First-principles data

DFT (r2SCAN) predicts that an O atom (bonded to 2 In and 2 Ga; 3.54 Å from the defect) at interstitial H (charge -1; as a hydroxyl; nearest metals Ga at 2.5 Å, Ga at 2.7 Å, In at 2.7 Å, Zn at 2.7 Å and Ga at 2.8 Å) in amorphous InGaZnO4 (remark: not checked against measurements; a learned potential made the glass; it may ionize in a larger cell; metals trap two of the electrons, and in HSE06 such forms are almost never as stable as charge +1; includes a lasting rearrangement of the glass; without the cell's charged background, about 0.2 eV higher per unit of positive charge; with the core hole its sign may differ) has an initial-state O 1s core-level binding energy shift relative to the O average in the defect-free film of 0.51 eV and an O 1s binding energy shift in the initial-state approximation, relative to the same atom without the defect of 0.00 eV.